Simulation summary

Ca2CrN2 (calcium chromium nitride) [C2/m, No. 12]
functional: DFT-PBEsol
cell volume per atom: 15.1 A^3/atom

monoclinic Cu2GeS3 [Cc]
functional: r2SCAN+D3(BJ)-ATM
cell volume per atom: 18.0 A^3/atom

Y3GaC (yttrium gallium carbide) [Pm-3m, No. 221]
functional: PBEsol+U
cell volume per atom: 22.2 A^3/atom

CdGa4Bi4Se [R3m]
functional: HISS
cell volume per atom: 30.8 A^3/atom

Ag2In2SeS3 [C2, No. 5], +0.5% biaxial strain parallel to (001)
functional: DFT (r2SCAN)
cell volume per atom: 25.5 A^3/atom

CaAgIn2 intermetallic [R3m, No. 160]
functional: hybrid DFT (HSE06)
cell volume per atom: 26.8 A^3/atom

Al3NPAs [P3m1, No. 156], P = 4 GPa
functional: TPSS
cell volume per atom: 17.1 A^3/atom

WRhCu4 [F-43m]
functional: DFT (r2SCAN)
cell volume per atom: 12.3 A^3/atom

BaMgIn2 [Fm-3m]
functional: SevenNet-0 (machine-learned potential)
cell volume per atom: 30.7 A^3/atom

PtPdTe3Se [Cm, No. 8]
functional: SCAN+rVV10
cell volume per atom: 22.8 A^3/atom

Nb2NiPt3 intermetallic [C2, No. 5]
functional: DFT-PBEsol
cell volume per atom: 14.9 A^3/atom

Rb4Au4Se2TeS [Imm2, No. 44], P = 2 GPa
functional: DFT-PBEsol
cell volume per atom: 29.1 A^3/atom